DFT results

MoO2Cl2/ZrN(100), clean surface, associative (non-dissociative) adsorption at 0.73 nm⁻² by vdW-DF2 => shortest bond from adsorbate O to surface Zr 2.01 Å
CF3COOH on clean monoclinic ZrO2(-111), associative (non-dissociative) adsorption at 0.75 nm⁻² by r2SCAN+rVV10 (remark: at best metastable, as a reacted form is lower in r2SCAN+rVV10; a bond of the surface opens) => shortest bond from adsorbate O to surface Zr 2.07 Å, shortest bond from adsorbate C to surface O 1.40 Å, shortest hydrogen bond (O-H···O, from the adsorbate's H to the acceptor) 1.88 Å, largest change in C-O bond length on adsorption 0.138 Å, largest change in O-H bond length on adsorption 0.019 Å, largest change in C-F bond length on adsorption 0.014 Å